crystal	space group	functional	remark	top zone-centre optical mode [cm-1]
ScMn₂Si₂	I4/mmm, No. 139	MACE-MPA-0 (machine-learned potential)	without LO-TO splitting	413